Simulation summary

CGe₄Si₄Zr (Imm2, orthorhombic) | r²SCAN | ΔHf 0.11 eV atom⁻¹
τ-boride B₆Ni₂₁Sb₂ | GGA-PBE | ΔHf -0.26 eV atom⁻¹
AlN₃Sc₂ (C2/m, monoclinic) | PET-OMat-S (machine-learned potential) | ΔHf -1.65 eV atom⁻¹
CsRbMg2I6 (P-6m2) | GGA-PBE | ΔHf -1.37 eV atom⁻¹